G0W0@r2SCAN (with r2SCAN's spin-orbit coupling added) gives Zn₂HgTe₃ (Cc, #9) a calculated G0W0+SOC direct band gap of 1.30 eV and a calculated direct QP gap minus fundamental QP gap (G_0W_0, SOC included) of 0.00 eV. r2SCAN predicts that Sr4TcO6 (R-3c) has a mass density of 5.49 g cm⁻³, a decomposition energy ΔEd (compound minus competing phases) of 25 meV per atom and a cohesive energy Ec of 5.50 eV per atom. r2SCAN+rVV10 gives Sn₅In₂Ni₉Cs (P6̄m2, #187) a bulk modulus of 48 GPa. r2SCAN+rVV10 predicts that Ga₂HgS₃Cl₂ (Amm2, #38) has a mass density of 4.50 g cm⁻³ and a cohesive energy Ec of 3.18 eV per atom. r2SCAN+rVV10 gives AlGeAsO₆ (Pmn2₁, #31) a m*_DOS,e of 0.35 m₀, a hole density-of-states effective mass of 1.44 m₀, a minimum interband spacing to the next-higher band over near-edge electron states of 0.64 eV, a m*e along the lightest axis of 0.28 m₀, a maximum directional electron effective mass of 0.41 m₀ and an abs(Ec↑ − Ec↓) of 0.00 eV. r2SCAN+rVV10 predicts that the (001) surface of Cs2Te (Pnma) (remark: edges about 0.7 eV deeper on a face of like energy) has an electron affinity at the semilocal level of 0.65 eV and a VBM depth below vacuum (semi-local functional) of 3.01 eV. When Cs2Te (Pnma) is measured, the electron affinity is 0.2 eV and the ionisation energy is 3.5 eV (photoemission threshold). optB86b-vdW gives RbK3Cu4Se4 (P-3m1) a formation energy per atom of -0.71 eV per atom. r2SCAN predicts that Ti₄GdC₂O₄ (P2/m, #10) (remark: the magnetic order is undecided) has a largest local moment of 6.84 μB, a μ_0M_s of 0.64 T, a spin polarization ratio at the Fermi energy (absolute value) of 1 % and an energy by which FM order is favored over the best competing order of 0.0 meV per magnetic atom.